Compound, Symmetry, Case, Method, Remark, Formation energy E_f [eV]
ZrHfSe2Te2, "P3m1, no. 156", "neutral zirconium vacancy (site 1 of 2), vs. pure elements, 48 atoms/cell", rVV10, "doubtful: the cell, or its vacuum, may be too small for this result", 4.60
Hf3Co2NiSi3, P3m1, "neutral Si interstitial, 36-atom cell, from the pure elements", r2SCAN+rVV10, doubtful: it includes the strain energy of another functional's geometry, -1.19
silver iridium fluoride (Ag2IrF6), "P-31m, no. 162", "neutral fluorine vacancy, vs. pure elements, 27 atoms/cell", DFT-r2SCAN, -, 3.73
strontium iridium zinc oxide (SrIrZnO5), "C2/c, no. 15", "neutral oxygen vacancy (site 2 of 3), vs. pure elements, 32 atoms/cell", r2SCAN+D3(BJ), doubtful: it includes the strain energy of another functional's geometry, 2.75
Cs2AsBr5, "I4mm, no. 107", "neutral cesium vacancy, vs. pure elements, 32 atoms/cell", DFT-r2SCAN, -, 4.99
Rb2AgPS4, P-1, "neutral S vacancy (site 2 of 4), 32-atom cell, from the pure elements", DFT-r2SCAN, -, 1.68
iron bismuth fluoride (FeBi2F8), "C2/m, no. 12", "neutral fluorine vacancy (2-fold site), vs. pure elements, 33 atoms/cell", DFT-r2SCAN, -, 4.78
palladium nickel germanide (PdNiGe), "P4/nmm, no. 129", "neutral nitrogen in an interstitial position, vs. pure elements, 24 atoms/cell", OFR2, doubtful: it includes the strain energy of another functional's geometry, 3.48
intermetallic Ba4Ag3Ga, "Pmm2, no. 25", "neutral barium vacancy (next to 5 Ag and 2 Ga), vs. pure elements, 32 atoms/cell", r2SCAN+D3(BJ)-ATM+SOC, -, 1.94
alpha-cristobalite germanium(IV) oxide, -, "neutral germanium vacancy, O-rich environment, 24 atoms per supercell", MS1, doubtful: it includes the strain energy of another functional's geometry, 6.38
PdNiZn5, P4/mmm, "neutral Zn interstitial, 28-atom cell, from the pure elements", rVV10, doubtful: it includes the strain energy of another functional's geometry, 0.04
intermetallic CrAl7, "Fm-3m, no. 225", "neutral chromium on the aluminum site (next to 12 Al), Al-rich environment, 32 atoms per supercell", rev-vdW-DF2, doubtful: it includes the strain energy of another functional's geometry, -0.64
Al4In2As3Sb3, "P3m1, no. 156", "neutral indium vacancy (next to 4 As), vs. pure elements, 48 atoms/cell", DFT-r2SCAN, doubtful: it includes the strain energy of another functional's geometry, 3.40
Y2MnNi4P3, P-4m2, "neutral Ni vacancy (site 2 of 3), 40-atom cell, from the pure elements", DFT-HSE06, doubtful: it includes the strain energy of another functional's geometry, 1.09
Nb8RhCo2Sb4, I-42m, "neutral Sb vacancy, 30-atom cell, from the pure elements", DFT-HSE06, doubtful: it includes the strain energy of another functional's geometry, 2.64
Ga2B5P6Sb, "R3m, no. 160", "neutral phosphorus vacancy (site 1 of 6), vs. pure elements, 42 atoms/cell", r2SCAN+D3(BJ)-ATM, doubtful: a label or description may not fit the structure that was computed, 2.88